Simulation summary

LAK on r²SCAN geometries run on low-density amorphous InGaZnO4 (5.53 g/cm³), In atom (with a share of the trapped electrons; neighbours O at 2.13, 2.19, 2.20 and 2.31 Å; nearest metal Zn at 2.52 Å; 3.7 Å from the defect) at an O vacancy holding one H (charge -1; as H on metal; the missing O was bonded to 1 In, 2 Ga and 1 Zn; nearest metals Ga at 1.8 Å, In at 2.5 Å, Ga at 2.5 Å, Zn at 2.7 Å and Zn at 2.9 Å) (remark: such values missed their lab check, which had only other elements; a learned potential made the glass; it may ionize in a larger cell; metals trap two of the electrons, and in HSE06 such forms are almost never as stable as charge +1; includes a lasting rearrangement of the glass) finished: ¹¹⁵In C_Q = -311 MHz, quadrupolar asymmetry = 0.16
HISS run on α-quartz silicon(IV) oxide, H interstitial complexed with a H interstitial, total spin moment of 1 μB in the -1 charge state and 0 μB in the -2 charge state (remark: one charge is never the lowest (negative U); the pair isn't bound at some charges) finished: total mass-weighted distortion ΔQ (-1/-2) = 4.97 amu^½ Å, peak atomic displacement for the -1/-2 charge-state pair = 0.86 Å